Computed values

Nb$_2$Cr$_3$Si (P6$_3$/mmc, No. 194) / r²SCAN / Im ε$_{inter}$ at ħω = 3 eV: 22 / Im ε$_{inter}$ at ħω = 5 eV: 12
Ag$_6$BrCl$_5$ (P3m1, No. 156) / r2SCAN+rVV10 / minimum Ag–Cl interatomic distance: 2.58 angstrom / minimum Ag–Br interatomic distance: 2.61 angstrom